DFT results

PBEsol ΔSCF on r2SCAN+rVV10 geometries run on Ir(111) with one fcc-bound O atom per four top-layer Ir atoms (2×2 periodicity), surface Ir atom (bonded to 9 Ir, and to F of the adsorbate; 1.3 Å below the adsorbate-free surface's top heavy atom) beside intact adsorbed SiMe3F, coverage 0.98 per nm² (remark: its lab check passed, but had no case like this) finished: Ir 4f7/2 BE (vs. E_F, one-point calibration to experiment) = 60.29 eV, E_B(Ir 4f7/2) − E_B(substrate Ir 4f7/2) = -0.52 eV